Simulation summary

Calculations on WMoSSe3 in P3m1 with DFT (PBEsol) (remark: doubtful: it includes the strain energy of another functional's geometry) yield a formation energy per atom of -0.69 eV/atom.

With HSE06 hybrid DFT, we obtain for In2 Mg1 N4 Zr1 in I-42m, #121 a formation energy per atom of -0.60 eV/atom.

With PET-OMat-S (machine-learned potential), we obtain for C1 Ge2 Pb5 in Pmm2, #25 a formation energy per atom of 0.43 eV/atom.

With PET-OMat-S (machine-learned potential), we obtain for Cu3 Mo1 Zn2 in P4/mmm, #123 a formation energy per atom of 0.01 eV/atom.

With HSE06 hybrid DFT, we obtain for Ag1 Bi2 Co1 In2 in F222, #22 (remark: doubtful: it relaxed to a cell whose proportions differ from the given one's by over 8%) a formation energy per atom of 0.07 eV/atom.

Calculations on Ga1 Ta3 in Pm-3n, #223 with mBEEF yield a formation energy per atom of -0.13 eV/atom.

With DFT (PBEsol), we obtain for Ga2 Pt1 Rh3 in P2/m, #10 a formation energy per atom of -0.49 eV/atom.

Calculations on Cd2Hg4Se3S3 in P1 with DFT (PBEsol) yield a formation energy per atom of -0.33 eV/atom.

With PET-OMat-S (machine-learned potential), we obtain for Cd1 Ga2 Zr1 in P4/mmm, #123 a formation energy per atom of -0.38 eV/atom.

Calculations on Au1 Pd1 Sn1 in I4mm, #107 with OFR2 yield a formation energy per atom of -0.27 eV/atom.

With PET-OMat-S (machine-learned potential), we obtain for copper indium diselenide in P3m1, #156 a formation energy per atom of -0.39 eV/atom. When CuInSe2 (I-42d) is measured, the formation enthalpy is -200 kJ/mol.

Calculations on Mo2CuRh in P4/mmm with MS2 (remark: doubtful: it includes the strain energy of another functional's geometry) yield a formation energy per atom of 0.07 eV/atom.